Formula	Symmetry	System	Functional	Result
AgSO4	I-4	-	HSE12s	mean density of states in a window of roughly ±0.4 eV centred on EF 0.378 states/eV per atom
Y8C3NS4	R-3m	-	SOGGA	mean density of states in a window of roughly ±0.4 eV centred on EF 0.150 states/eV per atom
Hf2MoN3	P-6m2	-	r2SCAN+D3(BJ)	mean density of states in a window of roughly ±0.4 eV centred on EF 0.517 states/eV per atom
hcp Co	P63/mmc	Ge substituting for Co, 1 in 36	DFT-PBEsol	mean density of states in a window of roughly ±0.4 eV centred on EF 0.995 states/eV per atom; near-EF spin polarization -43.01 %; highest spin magnetic moment among all atomic sites 1.665 Bohr magnetons